DFT results

Crystal; Space group; Case; Method; Calculated band gap Eg [eV]
HfSnW2O10; #8; lattice fixed to that of HfVW2O10; HSE06; 1.62
thiourea (CH4N2S); Pnma; +2.4% uniaxial strain along [001]; OFR2; 3.52
Ba3PSb; #59; -; DD-r2SCANH; 1.28
WF4; #139; -; HSE06; 0.00